Formula & Symmetry & Case & Theory & Remark & Result \\
\hline
La/V-codoped HfO2 in the antipolar Pbca phase, 6.25 cation% La and 6.25 cation% V & - & fully relaxed, single Hf28La2V2O64 SQS & DFT-PBEsol & not checked against measurements & ΔE relative to the polar Pca2_1 phase 2.7 meV per formula unit \\
PtAl2 & Fm-3m & dissolved Zn, rich limits set by the pure elements or spontaneous vacancies, ignoring other compounds & RPBE on r2SCAN geometries & the same calculation in r2SCAN missed its lab check & Q (V_Al mechanism, equilibrium, Pt-rich, from the most stable site) 1.67 eV; Al-rich equilibrium activation enthalpy of diffusion via V_Al, with its most stable site as the zero of energy 3.91 eV \\
gaseous AlClI & - & name: chloroiodoaluminium & binary-encounter-Bethe (BEB) theory on G0W0 levels//ωB97X-D3(BJ) & not checked against measurements & rate coefficient for ionization by electron impact (Maxwell–Boltzmann distribution, k_BT_e = 2 eV) 6e-16 m³/s; rate coefficient for ionization by electron impact (Maxwell–Boltzmann distribution, k_BT_e = 3 eV) 4.3e-15 m³/s; rate coefficient for ionization by electron impact (Maxwell–Boltzmann distribution, k_BT_e = 5 eV) 2.4e-14 m³/s; rate coefficient for ionization by electron impact (Maxwell–Boltzmann distribution, k_BT_e = 10 eV) 1.1e-13 m³/s \\
the gas-phase ligand exchange Ti(N(CH3)2)4 + SiH2Cl2 → TiH(N(CH3)2)3 + SiHCl2N(CH3)2 & - & - & r2SCAN-D4//ωB97X-D3(BJ) & not checked against measurements & ΔHTS (298 K, singlet, step 2 of 2, vs. separated reactants) 31.4 kJ/mol \\
the reactant complex of the gas-phase silylation ScCp2Cl + Si2H6 → Sc(SiH3)Cp2 + SiH3Cl & - & singlet & ωB97X-D3(BJ) & - & entropy relative to the separated reactants at 298 K and 1 bar -175.4 J/(mol K); scandium–hydrogen interatomic distance for the additional bond joining the reactants 2.12 Å; Sc-H MBO (additional reactant–reactant bond) 0.20; sum of Hirshfeld charges on the atoms of the first reactant -0.02 e \\
clean Mo(110) & - & gain peak (mostly the C-O stretch of O bonded to C and two Mo; the lower in wavenumber of 2 such) in the infrared difference spectrum (after less before, reacting groups only, field normal to the surface, 20 cm-1 line width) of the step W(CO)6 → W(CO)5* + CO*, A_cell = 1.1 nm² & r2SCAN+rVV10 & such values missed their lab check in r2SCAN+rVV10; the product may have lower forms & band position (harmonic approximation) 1086 cm^-1 \\
Hf(N(CH3)2)2Cp adsorbed on the Hf/N-terminated HfN(100) surface & - & - & RPBE//rev-vdW-DF2 & the same calculation in rev-vdW-DF2 missed its lab check & ΔEf [Hf(s), CH4(g), NH3(g), H2(g) reference] 9.22 eV \\
amorphous In-Ga-Zn oxide (In:Ga:Zn = 3:2:1) & - & random atom, defect-free & LAK ΔSCF on r2SCAN geometries & not checked against measurements; a learned potential made the glass & mean shift in O 1s core-electron binding energy (ΔCEBE) across the 4 sites whose first coordination shell is 2 In, 1 Ga and 1 Zn, measured from the O average in the defect-free film 0.22 eV; ΔBE(O 1s) vs. the defect-free film's O mean, avg. of the 3 sites bonded to 2 In + 1 Zn -0.40 eV; ΔBE(O 1s) vs. the defect-free film's O mean, avg. of the 7 sites bonded to 3 In + 1 Ga -0.01 eV; ΔBE(O 1s) vs. the defect-free film's O mean, avg. of the 5 sites bonded to 3 In + 1 Zn -0.12 eV; mean O 1s core-level binding-energy shift over the 5 sites bonded to 4 In (relative to the O mean in the defect-free film) -0.28 eV; ΔBE(O 1s) vs. the defect-free film's O mean, avg. of the 3 sites bonded to 1 In + 2 Ga -0.41 eV \\
fluorine incorporated interstitially at the coincidence phase boundary between (111)-oriented CoSi2 and (111)-oriented cubic (3C) SiC with each terminated by Si & - & A = 1.10 nm² per solute, coincidence lattice of 9:13 surface meshes, azimuthal rotation 13.9°, SiC strained by 1.5% and 1.5% & DFT (r2SCAN) & not checked against measurements; an idealized interface, with no sites tried inside the SiC; includes a transfer of charge that parted faces wouldn't have & free-surface segregation energy from its most stable form, which pushes one Co off its site into an interstice, in bulk CoSi2 (negative if bound) (solute on the SiC fracture surface) -4.96 eV \\
amorphous 1:2:1 indium-gallium-zinc oxide & - & O atom (neighbours Ga at 1.82 Å (which has 4 O), Ga at 1.85 Å (4 O), In at 2.30 Å (4 O); 3.62 Å from the defect) at an O vacancy (charge 0; the missing O was bonded to 1 In and 3 Ga; nearest metals Ga at 1.4 Å, In at 2.0 Å, Ga at 2.3 Å, Ga at 2.6 Å and Ga at 3.5 Å) & HSE06 on r2SCAN geometries & such values missed their lab check; a learned potential made the glass & ¹⁷O quadrupolar coupling constant C_Q 5.92 MHz; quadrupole asymmetry parameter η 0.74 \\
silanol-terminated SiO2 (α-cristobalite, (101) face) with 4.9 single ≡Si–OH sites per nm² & - & surface O atom (bonded to Si, and to Sb of the adsorbate; 0.4 Å below the adsorbate-free surface's top heavy atom) beside the adsorbed product of the step O-Sb(OEt)2* + H → O-Sb(OEt)(OCHMe)* + H2 (earlier: Sb(OEt)3 binds at O-H and loses OEt as EtOH), adsorbate coverage of 0.61 per nm² & HSE06 ΔSCF on r2SCAN+rVV10 geometries & its lab check passed, but had no case like this; the product may have lower forms; less sure, as electrons probably drifted into a level that the hole pulls down & BE(O 1s) relative to E_vac of the surface prior to adsorption (single-line experimental calibration) 537.00 eV; XPS chemical shift of O 1s from the substrate component -0.96 eV \\
zinc-blende GaP & F-43m & Tc on Ga's site, charge -1, spin 1/2, about C3v symmetry, nucleus: Ga with 4 P at 2.37 Å, 3.81 Å from the atom with the most spin, mean of 6 alike & hybrid DFT (HSE06) & - & Voronoi atomic spin population ρ 0.004 electrons; net s-electron spin within the atom's projector augmented-wave sphere 0.002 electrons; spin-up minus spin-down p occupation in the atom's PAW sphere 0.002 electrons \\
oxidation of the Si–Si bond in the silicon cluster model Si(SiH3)3-SiH3 by ClO⁻ in aqueous solution & - & 3 additional explicit water molecules, 1 M etchant, stepwise oxidation & LC-ωPBE-D3(BJ)/SMD//B3LYP-D4 & this method missed its lab check; no saddle was found, so a constrained structure stands in for it & ΔG‡(TS1) vs. separated reactants (Si–O formation, 25 °C) 49.2 kJ/mol \\
H-terminated 2×1 diamond(100) surface (one H per dimer atom) carrying 4.0 adsorbed HF per nm² & - & A = 1.01 nm² per surface cell & r2SCAN+rVV10 & a rebuilt layer, which a real surface needn't reach & broken backbonds per supercell 1 \\
a free-standing (001) film of 6 cation layers cut from polar orthorhombic (Pca21) ZrO2 & - & polar axis c, 1×2 cell, with 2 × (OH⁻ added on the positive face and H⁺ added on the negative face), doped with 2 Nd for Zr and 1 O vacancy per 53 Å² cell, dopants in the outermost cation layer at the polarization's negative face & PBEsol on r2SCAN+rVV10 geometries & not checked against measurements & solution energy of neodymium for host + hexagonal Nd2O3 → Nd-doped host + monoclinic ZrO2 -0.540 eV per Nd \\
reaction Ti(N(CH3)2)2Cl2* → Ti(N(CH3)2)2Cl* + Cl* on Al-terminated Al3Ti(110) precovered with 2.9 N(CH3)2 per nm² & - & lateral cell area: 1.4 nm² & harmonic transition-state theory on RPBE//rev-vdW-DF2 & the barrier may be too high, as the path starts above the reactants' lowest state; the program warned about an electronic state; the layer rearranges into a higher form than its reference, and a lower one may exist; may be too fast, as any rise to the separated fragments isn't counted & log10 of the reactive sticking probability at 300 °C, assuming no blocking by the layer -36.7 \\